Computed values

Task: estimate the r²SCAN result for Pt$_{2}$Au(0001) surface (space group P$\bar{3}$m1, #164) (20.9 Å thick).
Answer: WF 5.9 eV

Q: What does RS-DDH give for a V$_{Mg}^{0}$ center in Mg$_{2}$GeSe$_{4}$ (space group I$\bar{4}$2m, #121) (simulation box of 35 atoms)?
A: The calculated widest band gap in the vicinity of the Fermi level is 2.167 eV, the calculated energy gap between occupied and unoccupied states is 0.000 eV, the cell spin magnetic moment is 2 μ_B and the maximum atom-resolved spin moment is 0.258 μ_B.
When undoped Mg2GeSe4 (orthorhombic, Pnma) is measured, the band gap is 2.02 eV (single crystal).

Task: estimate the r²SCAN result for TaAuAl (space group P4/nmm, #129).
Answer: electronic density of states near the Fermi level (within about 0.2 eV) 0.440 states/eV per atom

Task: estimate the SevenNet-0 (machine-learned potential) result for SrMgLaIn(110) surface (space group P4mm, #99) (8.4 Å thick).
Answer: surface energy 0.4 J/m2

Q: What does WC give for the (110) surface of CoPtCu (space group P4mm) (3.8 Å film)?
A: The WF is 5.1 eV.

Q: What does PBEsol give for a Pt$_{Pd}$ center (next to 3 Ge and 9 Pd) in Pd$_{25}$Ge$_{9}$ (space group P$\bar{3}$, #147) (1-in-25 replacement)?
A: The substitution energy E$_{sub}$ is 0.2 eV.

Task: estimate the GAM result for a (010) film of Ba4Ag2N (about 12 Å thick (on the ordered crystal's own axes)).
Answer: electronic density of states near the Fermi level (within about 0.2 eV) 0.909 states/eV per atom

Task: estimate the r²SCAN result for a Hf$_{Re}^{0}$ center (next to 6 Hf and 6 Re) in Hf$_{9}$Re$_{4}$O$_{3}$ (space group P6$_{3}$/mmc, #194) (simulation box of 32 atoms).
Answer: electronic density of states near the Fermi level (within about 0.4 eV) 0.544 states/eV per atom

Q: What does BEEF-vdW give for the (110) surface of ScTe (space group P4/nmm) (5.6 Å film)?
A: The calculated band gap E$_{g}$ is 0.0 eV.

Task: estimate the r2SCAN+SOC result for MgAu$_{5}$Cu$_{4}$(110) surface (space group P4/mmm, #123) (9.0 Å thick) (remark: doubtful).
Answer: electronic density of states near the Fermi level (within about 0.2 eV) 0.235 states/eV per atom

Task: estimate the r²SCAN result for AgPd$_{7}$ (space group C2/m, #12).
Answer: density 11.64 g/cc, mean NN distance 2.755 Å, lattice constant a 18.88 Å, unit-cell edge length b 2.755 Å, c 4.826 Å and β angle of the conventional unit cell 104.3 degrees

Task: estimate the vdW-DF result for a Si$_{i}^{0}$ center in LaYAuSi$_{3}$ (space group Fmmm, #69) (24-atom supercell, elemental reference states) (remark: doubtful: it includes the strain energy of another functional's geometry).
Answer: ΔE$_{f}$ 2.7 eV

Q: What does r²SCAN give for MgTi$_{2}$Ir$_{2}$(101) surface (space group P4/mbm, #127) (10.9 Å thick)?
A: The mean NN distance is 2.574 Å, the height difference between the highest and lowest nuclei in the film is 10.06 Å and the shortest interatomic contact is 2.379 Å.

Task: estimate the r²SCAN result for a Co$_{Ni}$ center in ordered PtNiGe$_{0.5}$Si$_{0.5}$ (space group P4mm, #99) (1-in-8 replacement).
Answer: electronic density of states near the Fermi level (within about 0.4 eV) 0.221 states/eV per atom

Q: What does M08-HX give for an As$_{Se}$ center (site 1 of 4) in In$_{3}$Se$_{2}$S (space group P3m1, #156) (1-in-12 replacement) (remark: doubtful)?
A: The calculated widest band gap in the vicinity of the Fermi level is 2.008 eV and the calculated energy gap between occupied and unoccupied states is 2.008 eV.

Q: What does SG4 give for RhPt$_{2}$B(100) surface (space group Pmmn, #59) (8.3 Å thick)?
A: The calculated band gap E$_{g}$ is 0.0 eV.

Q: What does optPBE-vdW give for the (010) surface of MgZn2Te3 (space group Cc) (19.8 Å film)?
A: The electron affinity (EA) is 3.8 eV.

Q: What does HSE06+D3(BJ) give for BiTeO$_{3}$I (space group P2$_{1}$/c, #14)?
A: The calculated widest band gap in the vicinity of the Fermi level is 3.307 eV and the calculated energy gap between occupied and unoccupied states is 3.307 eV.

Task: estimate the HISS result for ScHfGa$_{6}$ (space group P4/mmm, #123).
Answer: electronic density of states near the Fermi level (within about 0.4 eV) 0.264 states/eV per atom

Task: estimate the PBEsol result for Cl substituting for S in CsYbS2 (space group P63/mmc) (1 in 16).
Answer: substitution energy E$_{sub}$ -1.8 eV

Q: What does PBEsol give for W$_{7}$Mo$_{5}$(100) surface (space group C2/m, #12) (20.0 Å thick)?
A: The WF is 4.7 eV.

Task: estimate the HSE06 result for a V$_{Na}^{0}$ center (site 2 of 2) in Na$_{2}$YInI$_{6}$ (space group R3, #146) (simulation box of 30 atoms).
Answer: average displacement of first-nearest-neighbor atoms away from the defect site 0.003 Å and maximum host-atom displacement 0.314 Å

Q: What does HSE06 give for ScZrPd$_{6}$ (space group P4/mmm, #123) (remark: doubtful)?
A: The electronic density of states near the Fermi level (within about 0.4 eV) is 0.131 states/eV per atom.

Task: estimate the PBEsol result for the (010) surface of IrAl3 (space group Pnma) (11.5 Å film).
Answer: surface energy 1.6 J/m2

Task: estimate the r2SCAN+D3(BJ) result for Sn$_{5}$Ge$_{7}$ (space group P2, #3).
Answer: electronic density of states near the Fermi level (within about 0.4 eV) 0.053 states/eV per atom

Q: What does r²SCAN give for VMo$_{2}$TaS$_{8}$ (space group P3m1, #156)?
A: The maximum atom-resolved spin moment is 0.982 μ_B.

Task: estimate the LAK result for Ca$_{3}$NTe (space group Pm$\bar{3}$m, #221).
Answer: electronic density of states near the Fermi level (within about 0.4 eV) 0.311 states/eV per atom

Q: What does PBEsol give for a slab model of the (001) surface of ordered Mg$_{0.5}$Zn$_{0.5}$O (thickness ≈ 12 Å, indexed as {110} in the underlying cubic cell, Sn substituted for the outermost Zn)?
A: The WF is 4.2 eV.

Task: estimate the RPA@r2SCAN result for Ta2VN3 (space group R32).
Answer: E$_{mix}$ (ref. TaN and VN, both P$\bar{6}$m2) 9.219 meV/atom

Q: What does r²SCAN give for a V$_{Ni}^{0}$ center (site 3 of 5) in Co$_{3}$Ni$_{5}$ (space group Pmm2, #25) (simulation box of 32 atoms)?
A: The electronic density of states near the Fermi level (within about 0.4 eV) is 1.018 states/eV per atom, the DOS spin polarization near E$_{F}$ is -72.99 %, the cell spin magnetic moment is 36.45 μ_B and the maximum atom-resolved spin moment is 2.033 μ_B.

Q: What does SOGGA give for CaPt$_{2}$(10$\bar{1}$0) surface (space group P6$_{3}$/mmc, #194) (13.9 Å thick)?
A: The calculated band gap E$_{g}$ is 0.0 eV.

Q: What does vdW-DF-C09 give for a V$_{Hf}^{0}$ center (site 2 of 2) in Hf$_{2}$TiGeO$_{8}$ (space group P2, #3) (36-atom supercell, elemental reference states) (remark: doubtful: it includes the strain energy of another functional's geometry)?
A: The ΔE$_{f}$ is 16.3 eV.